Computed values

orthorhombic Nb2Pt3S8 [Pbam]
functional: r²SCAN
bulk over shear modulus: 1.33
longitudinal sound speed: 3.27 km/s
transverse sound speed: 2.00 km/s
mean sound speed: 2.21 km/s
Debye temperature: 240 K
minimum lattice thermal conductivity: 0.54 W/(m K)